{"compound": "unsupported 6-cation-layer (001) slab cleaved from ferroelectric o-HfO₂ (Pca21)", "system": "[001] polar axis, two-sided HCl adsorption, 2 per side per 26 Å² cell, sides defined by the as-cut polarization", "method": "r²SCAN+rVV10", "remark": "not checked against measurements; the film left that phase as it relaxed, and what it became depends on the search", "mean bond length of Cl bound to 1 cation (at the polarization's positive face) [Å]": 2.40, "mean Bader charge of Cl bound to 1 cation (at the polarization's positive face) [e]": -0.64, "mean d(M–O_4c) at the P⁺ surface [angstrom]": 2.16, "average Bader charge of 4-fold coordinated O on the positive polar surface [e]": -1.33, "d_avg(OH–cation) for 2-fold coordination at the positive polar surface [angstrom]": 2.14, "mean net charge from Bader analysis of OH with 2 cation neighbours on the polarisation's positive face [e]": -0.67}
{"compound": "t-ZrO₂ (101) slab in vacuum (P42/nmc, 5 cation layers)", "system": "Miller indices refer to a 3.6 × 3.6 × 5.2 Å cell, 1 O per 45 Å² cell on each surface replaced by 2 Cl each", "method": "r²SCAN+rVV10", "remark": "not checked against measurements", "⟨d(Cl–cation)⟩ for surface Cl bound to 1 cation [angstrom]": 2.41, "average Bader charge q(Cl) at surface sites with 1 nearest-neighbour cation [e]": -0.63, "mean bond length of surface chlorine with 3 cation neighbours [angstrom]": 2.79, "average Bader charge of 3-fold coordinated surface Cl [e]": -0.70, "mean bond length of surface oxygen with 3 cation neighbours [angstrom]": 2.15, "average Bader charge of 3-fold coordinated surface O [e]": -1.33}
{"compound": "isolated slab with 6 metal-atom layers built from bulk P21/c Hf₀.₅Zr₀.₅O₂ in the (100) orientation", "system": "cations ordered in alternating Hf and Zr planes, 1 HCl per surface, in-plane cell area 27 Å²", "method": "r²SCAN+rVV10", "remark": "not checked against measurements; sensitive to the arrangement of H", "mean bond length of Cl bound to 1 cation (at the face with the lower vacuum level) [Å]": 2.46, "mean Bader charge of Cl bound to 1 cation (at the face with the lower vacuum level) [e]": -0.67, "mean bond length of oxygen with 2 cation neighbours on the face of lower vacuum level E_vac [angstrom]": 1.95, "mean net Bader charge of O with 2 nearest-neighbor cations at the face with the lower E_vac [e]": -1.18, "mean bond length of oxygen with 4 cation neighbours on the face of lower vacuum level E_vac [angstrom]": 2.21, "mean net Bader charge of O with 4 nearest-neighbor cations at the face with the lower E_vac [e]": -1.37}